Simulation summary

## amorphous SiO2 with 4.1 OH per nm², reaction O-H* + MoO2Cl2 → O-MoO2Cl* + HCl at a full inhibitor layer of pinacolborane (bound by HBpin + H* → BC6H12O2* + H2; 2.8 per nm²), less one molecule per cell,, 1.45 nm² cell, gas at 10 Pa
transition-state theory on HSE06-D3(BJ)//r²SCAN+rVV10 results
remark: not checked against measurements; one patch of a glass that a learned potential made; the slab has a lower form; with estimated vibrations
log10 of the net rate per site in s⁻¹, ignoring competing reactions (250 °C): -1.0
log10 of the net rate per site in s⁻¹, ignoring competing reactions (400 °C): -0.9
log10 of the net rate per site in s⁻¹, ignoring competing reactions (550 °C): -0.9